Simulation summary

crystal; theory; remark; result
amorphous Si62Al26Li12 oxide; r2SCAN with HSE06's shift; a learned potential made the glass; "calculated Tauc-plot optical bandgap 6.70 eV; n (λ = 633 nm) 1.517"
a-As0.37Sb0.29Se0.28S0.06; r2SCAN+rVV10; a learned potential made the glass; "density ρ 5.091 g cm⁻³; Young's modulus 23.0 GPa; mean coordination 2.75; average distance between bonded atoms 2.588 Å; formation energy -0.0254 eV/atom"
a-Si0.3Sn0.27Ga0.23In0.2O1.785; r2SCAN meta-GGA; a learned potential made the glass; static dielectric constant ε_0 11.3
amorphous Ge10Se85Te5; r2SCAN+rVV10; a learned potential made the glass; "density ρ 4.279 g cm⁻³; Young's modulus 11.8 GPa; mean coordination 2.21; average distance between bonded atoms 2.390 Å; formation energy 0.00396 eV/atom"
a-Ta0.86Ge0.14O2.43; r2SCAN with HSE06's shift; a learned potential made the glass; "calculated Tauc-plot optical bandgap 4.77 eV; n (λ = 633 nm) 2.015"
amorphous In53Ga18Zn15Sn14 oxide; r2SCAN+rVV10; a learned potential made the glass; "density ρ 6.492 g cm⁻³; Young's modulus 119 GPa; mean number of nearest neighbours around a cation 5.31; average distance between bonded atoms 2.087 Å; formation energy -1.80 eV/atom"
a-Ta0.9Hf0.1O2.45; r2SCAN with HSE06's shift; a learned potential made the glass; "calculated Tauc-plot optical bandgap 4.72 eV; n (λ = 633 nm) 2.089"
a-Hf0.51Ta0.49O2.245; r2SCAN+rVV10; a learned potential made the glass; "density ρ 8.657 g cm⁻³; Young's modulus 121 GPa; mean number of nearest neighbours around a cation 6.24; average distance between bonded atoms 2.054 Å; formation energy -3.36 eV/atom"
amorphous Zn46Ge24In17Sn13 oxide; r2SCAN meta-GGA; a learned potential made the glass; static dielectric constant ε_0 12.9
a-Ta0.58Nb0.42O2.5; r2SCAN with HSE06's shift; a learned potential made the glass; "calculated Tauc-plot optical bandgap 4.37 eV; n (λ = 633 nm) 2.087"
a-Hf0.45Ba0.22Ti0.2Zr0.13O1.78; r2SCAN+rVV10; a learned potential made the glass; "density ρ 6.873 g cm⁻³; Young's modulus 99.9 GPa; mean number of nearest neighbours around a cation 6.50; average distance between bonded atoms 2.280 Å; formation energy -3.59 eV/atom"
a-Si-H (11 at.% H, balance Si, density 2.149 g/cm³); r2SCAN+rVV10; a learned potential made the glass; "Young's modulus 96.8 GPa; mean coordination 3.98; average distance between bonded atoms 2.361 Å; formation energy 0.248 eV/atom; P -0.35 GPa"
a-In0.65Zn0.25Hf0.1O1.425; r2SCAN+rVV10; a learned potential made the glass; "density ρ 6.913 g cm⁻³; Young's modulus 105 GPa; mean number of nearest neighbours around a cation 5.33; average distance between bonded atoms 2.121 Å; formation energy -1.96 eV/atom"
SiCaGeZnOx glass (Si:Ca:Ge:Zn = 54:25:14:7); r2SCAN meta-GGA; a learned potential made the glass; static dielectric constant ε_0 7.65
amorphous silicon calcium boron oxynitride (Ca/(Si+Ca+B) = 0.35, B/(Si+Ca+B) = 0.27, N/(N+O) = 0.19); r2SCAN meta-GGA; a learned potential made the glass; static dielectric constant ε_0 7.94
amorphous Hf39Zr39Al22 oxide; r2SCAN meta-GGA; a learned potential made the glass; static dielectric constant ε_0 18.2